First-principles data

* SbPO4 (antimony phosphate) in P21/m, monoclinic: r2SCAN heavier-carrier mean m* 2.46 m_e, heavier-to-lighter carrier mean effective mass ratio 2.36
* Ba3Pb5S8 in R3m: r2SCAN heavier-carrier mean m* 0.41 m_e
* HfOS in P4/nmm: r2SCAN+rVV10 heavier-carrier mean m* 0.65 m_e
* chalcopyrite ZnGeAs2 in I-42d: r2SCAN+rVV10 heavier-carrier mean m* 0.30 m_e
* In2Se3 (indium(III) selenide) in Cc, monoclinic: r2SCAN+rVV10 heavier-carrier mean m* 0.72 m_e
* ZrSn(BO3)2 in R-3: r2SCAN heavier-carrier mean m* 1.70 m_e, heavier-to-lighter carrier mean effective mass ratio 1.16
* Cd8Te7Cl2 in Cm, monoclinic: r2SCAN+rVV10 heavier-carrier mean m* 0.72 m_e
* monoclinic lithium metatitanate: r2SCAN+rVV10 heavier-carrier mean m* 2.16 m_e, heavier-to-lighter carrier mean effective mass ratio 1.14
* ZnGeSbP in Pna21, orthorhombic: r2SCAN+rVV10 heavier-carrier mean m* 0.54 m_e
* InGa2Se3 in P1: r2SCAN+rVV10 heavier-carrier mean m* 0.36 m_e
* Sr2AlNbO6 (strontium aluminum niobate) in Fm-3m, cubic: r2SCAN+rVV10 heavier-carrier mean m* 1.76 m_e, heavier-to-lighter carrier mean effective mass ratio 1.55
* Ca3SbN in R-3m: r2SCAN heavier-carrier mean m* 0.65 m_e
* CaHfS3 (calcium hafnium sulfide) in Cmcm, orthorhombic: r2SCAN+rVV10 heavier-carrier mean m* 0.52 m_e
* SrPbS2 in I41/amd, tetragonal: r2SCAN heavier-carrier mean m* 0.37 m_e
* Tl2HfSnSe4 in C2/c: r2SCAN+rVV10 heavier-carrier mean m* 0.35 m_e
* InGeS in R-3m: r2SCAN+rVV10 heavier-carrier mean m* 0.28 m_e